When a Ga atom (bonded to 4 O; 3.90 Å from the defect) at an O vacancy holding one H (charge +1; as H on metal; the missing O was bonded to 2 Ga and 1 Zn; nearest metals Ga at 1.8 Å, Zn at 1.8 Å, Ga at 2.9 Å, Zn at 3.8 Å and Ga at 3.9 Å) in amorphous InGaZnO4 (a-InGaZnO4) is calculated with HSE06 on r2SCAN geometries (remark: such values missed their lab check; a learned potential made the glass), the ⁷¹Ga quadrupole coupling C_Q (eQV_zz/h) is -9.0 MHz. When GaMe3 adsorbed on hydroxylated monoclinic HfO2(-111), with 2.3 terminal OH, 2.3 bridging OH and 2.3 H2O per nm² (non-dissociative adsorption, θ = 0.76 nm⁻²) is calculated with r2SCAN+rVV10 (remark: a bond of the surface opens), the shortest bond length between an Ga atom of the adsorbate and an O atom of the surface is 2.06 Å and the largest change in gallium-carbon bond length on adsorption is 0.043 Å. We ran r²SCAN on the Σ3(441)/(225)[1-10] asymmetric tilt boundary of body-centered cubic tungsten (remark: not checked against measurements) and found that its work of separation relative to the crystal's relaxed free surfaces is 5.31 J/m2 and its bulk cleavage energy on the grain boundary planes is 7.69 J/m2. When the band of the Ge-Si stretch of SiH3 bonded to Ge (mixed with the motion of the slab's own bonds; one mode per cell) at the reacting site after the step Si2H6(g) → SiH3* + SiH3* (at neighbouring atoms of two dimers in one row (bare Si and bare Ge)) on Si(001)-2×1 with adsorbed H on all spectator sites (simulation cell of 2.4 nm²) is calculated with rev-vdW-DF2 (remark: the product may have lower forms; less sure, as it couples to atoms that were held), the ν̃_harm is 335 1/cm. We ran DFT-LDA on Ge-alloyed polar Pca2₁ Hf0.5Zr0.5O2 with Ge on 6.25% of cation sites ((001) thin film under +1% epitaxial strain, equal biaxial, one Hf15Zr15Ge2O64 SQS supercell, single-domain, Cartesian 1 along the longest lattice vector of the polar cell, 3 along +P with fluorite as the zero of polarization) (remark: not checked against measurements) and found that its C44 is 83 GPa, its C55 is 67 GPa and its C66 is 106 GPa. We ran TASK on r2SCAN geometries on heavily Ge-doped GaN (P6₃mc) at a doping level of 9.2×10²⁰ cm⁻³ (2.08% of Ga replaced) (periodic dopants in charge state q = 0, undoped lattice parameters from r2SCAN, w/o SOC) (remark: the same calculation in HSE06 missed its lab check) and found that its rigid-band optical mass m*_opt along c of the undoped crystal at matched electron density is 0.374 m_0 and its m*_opt ⊥ c (undoped host, rigid bands, same n) is 0.425 m_0. When oxygen interstitial close to the amorphous Al2O3/amorphous InGa3Zn2O8 interface (0.9 Å into the amorphous InGa3Zn2O8 from interface 2, bonded to 1 Al + 1 Ga + 1 O at charge +2, bonded to 1 Ga + 1 In + 1 Zn at charge -2) is calculated with HSE (remark: one site in one model; this method missed its lab check), the isotropic hyperfine coupling constant A_iso of the 17O nucleus with the most spin density, charge state +1 is -37.8 MHz. When Ga-site Ti (Ti_{Ga}) in GaN (BTE-RTA, T = 300 K, q = +1, n_def = 1e20 cm⁻³, carrier-phonon scattering not included) is calculated with HSE06 (partly with r2SCAN force constants) + T-matrix and Boltzmann transport (remark: the same calculation in r2SCAN missed its lab check on dopants that give free carriers; the defect's scattering is probably a little low; from a small supercell, whose images affect the defect strongly), the phonon frequency at 50% thermal conductivity accumulation is 2.7 THz and the phonon MFP Λ at κ_cum/κL = 50% is 590 nm. We ran r2SCAN-D4//ωB97X-D3(BJ) on the gas-phase dissociation ScEtCl2 → ScCl2 + C2H5 (remark: not checked against measurements) and found that its D_0 is 2.82 eV. We ran r²SCAN on an O atom (bonded to 2 Ga and 1 Zn; to 1 In and 2 Ga without the defect; 3.13 Å from the defect) at an O vacancy holding one H (charge -1; as H on metal; the missing O was bonded to 2 In and 1 Ga; nearest metals Ga at 1.8 Å, In at 2.2 Å, In at 2.2 Å, Ga at 3.4 Å and In at 3.5 Å) in amorphous In-Ga-Zn oxide (In:Ga:Zn = 2:3:1) (remark: such values missed their lab check; a learned potential made the glass; it may ionize in a larger cell; metals trap two of the electrons, and in HSE06 such forms are almost never as stable as charge +1; includes a lasting rearrangement of the glass) and found that its nuclear quadrupole coupling constant C_Q of ¹⁷O is 5.55 MHz and its EFG asymmetry parameter η is 0.38. When Ru in an interstitial position (Ru_{i}) in zinc blende Ge0.5Si0.5 is calculated with r2SCAN with HSE06 band edges (remark: a lower state may be missing), the highest stable charge state is 1 e and the lowest stable charge state q is 0.00 e. We ran harmonic transition-state theory on rev-vdW-DF2 on the splitting of adsorbed SiCl3I into adsorbed SiCl3 and one iodine adatom on the silicon-terminated (210) face of HfSi (axis lengths b < c < a) (remark: this method missed its lab check on barriers; an adsorbate has partly split; the barrier may be too low, as DFT didn't follow the whole path; it probably has a faster way to split) and found that its log10 of the forward rate constant in s⁻¹ at 200 °C is 10.6, its log10 of the forward rate constant in s⁻¹ at 300 °C is 10.8 and its log10 of the forward rate constant in s⁻¹ at 400 °C is 11.0. When a single Mo-for-Ta substitution 4.2 Å under the terminating Si plane of TaSi2(10-12) is calculated with RPBE on rescaled rev-vdW-DF2 geometries (remark: the same calculation in rev-vdW-DF2 missed its lab check on pure metals), the substitution energy E_sub (Mo on the Ta site, elemental solid reference states) is 0.15 eV. When a surface Ru atom (bonded to 9 Ru, and to Cl of the adsorbate; level with the adsorbate-free surface's top heavy atom; one of 11 alike) beside reacted SnCl4 (split into Sn (on Ru) and 4 × Cl (on Ru)) on clean Ru(0001) (areal coverage of 0.99 per square nanometer) is calculated with r2SCAN on r2SCAN+rVV10 geometries (remark: other products may be lower), the ground-state Bader charge of Ru is 0.11 e, the Bader charge on core-ionised Ru, counting the hole's positive charge is -0.18 e and the spread of initial-state Ru 3d5/2 binding-energy shifts over like sites (maximum minus minimum) is 0.17 eV. We ran PBEsol ΔSCF on r2SCAN geometries on S on O's site next to S on O's site in alpha-quartz SiO2 (space group P3221) (charge +2, atom: O with 2 Si at 1.58 to 1.64 Å, 3.1 Å from the defect) (remark: such values missed their lab check) and found that its O 1s BE shift vs. pristine crystal is 1.98 eV. We ran ωB97M-V/C-PCM//B3LYP-D4 on the aqueous cleavage of the B-N bond of B(OH)2-NHB(NH2)2 (a cluster model of boron nitride) by OH⁻ (extra explicit waters: 3, etchant: 1 M, mechanism: associative) (remark: this method missed its lab check) and found that its ΔG of the product complex vs. separated reactants (25 °C) is -17.1 kJ/mol. We ran r2SCAN+rVV10 on Sc-doped rocksalt GaN with 33.3% of the cation sites substituted (zero external stress, random alloy modelled by one Ga32Sc16N48 SQS) and found that its average Bader charge per Ga atom is 1.70 e, its average Bader charge per Sc atom is 1.92 e and its average Bader charge per N atom is -1.78 e. When NiAs-type IrSb (after r2SCAN structural relaxation) is calculated with r2SCAN with spin–orbit coupling + Boltzmann transport with a constant relaxation time (remark: the same calculation in r2SCAN missed its lab check on Hall coefficients for a constant mean free path; the lattice has imaginary phonons at 295 K in one or more functionals; a component's sign depends on the scattering that is assumed), the 295 K ordinary Hall coeff. (low field, B along a, − for electrons, + for holes) is 0.529 ×10⁻¹⁰ m³/C, the weak-field ordinary Hall constant at 295 K for a c-axis field (positive if hole-like) is 1.76 ×10⁻¹⁰ m³/C and the orientation-averaged normal Hall coefficient at 295 K (low field, negative for n-type conduction) is 0.941 ×10⁻¹⁰ m³/C. We ran r2SCAN ΔSCF on r2SCAN+rVV10 geometries on a Cl atom (bonded to Mo) of intact adsorbed MoCl5 on clean NiSi(010) (Pnma setting, b the shortest axis) (areal coverage of 0.89 per square nanometer) (remark: not checked against measurements; the thin slab distorts; the surface is metastable, as it has a lower form; partly dissociated, with a bond stretched by over 18%; at best metastable, as a reacted form is lower) and found that its Cl 2p3/2 initial-state shift vs. H-bound Cl in HCl(g), adsorbate-free surface work function added is -1.13 eV. When an isolated pair of neutral Ca and Mo atoms (lowest electronic state found, relative to the separate atoms) is calculated with scalar-relativistic PBE0 (remark: not checked against measurements), the interatomic potential at 2 Å is 1.958 eV, the interatomic potential at 2.2 Å is 0.981 eV, the interatomic potential at 2.4 Å is 0.507 eV, the interatomic potential at 2.6 Å is 0.057 eV and the interatomic potential at 2.8 Å is -0.330 eV. We ran transition-state theory on PBE0-D3(BJ) on the gas-phase reaction ZnHBr → Zn + HBr (remark: not checked against measurements) and found that its base-10 logarithm of the high-pressure limiting rate constant (in s⁻¹) at 200 °C is -14.7, its base-10 logarithm of the high-pressure limiting rate constant (in s⁻¹) at 300 °C is -9.7 and its base-10 logarithm of the high-pressure limiting rate constant (in s⁻¹) at 400 °C is -6.1. We ran r2SCAN-D4//ωB97X-D3(BJ) on gaseous ZnMePh (name: methyl(phenyl)zinc) (remark: not checked against measurements) and found that its IP_vert is 8.68 eV and its adiabatic ionization potential is 8.30 eV. When an O atom (bonded to 4 In; 2.92 Å from the defect) (the lower in shift of 2 such) at an O vacancy holding two H (charge +2; as one H on metal and a hydroxyl; the missing O was bonded to 4 In; nearest metals In at 2.1 Å, In at 2.2 Å, In at 2.3 Å, In at 2.3 Å and In at 3.4 Å) in amorphous In-Ga-Zn oxide (In:Ga:Zn = 10:1:1) is calculated with r²SCAN (remark: not checked against measurements; a learned potential made the glass; without the cell's charged background, about 0.2 eV higher per unit of positive charge; with the core hole its sign may differ), the initial-state O 1s core-level binding energy shift relative to the O average in the defect-free film is 0.39 eV and the O 1s BE shift (initial state only, same atom, defective minus pristine) is 0.20 eV. When the reaction Hf(NMe2)4 → C8H23HfN4* + H* (by C-H scission; Hf(NMe2)4 = tetrakis(dimethylamido)hafnium) at a full inhibitor layer of butyl(dimethylamino)dimethylsilane (bound by SiMe2(nBu)(NMe2) → SiC8H20N* + ½ H2; 1.3 per nm²), less one molecule per cell, on bare Cu(111) (1.48 nm² cell, gas at 10 Pa) is calculated with transition-state theory on rev-vdW-DF2//r2SCAN+rVV10 (remark: not checked against measurements; no path to this product was searched; with estimated vibrations), the log10 kr (reverse reaction, kr in s⁻¹) at 250 °C is 9.6.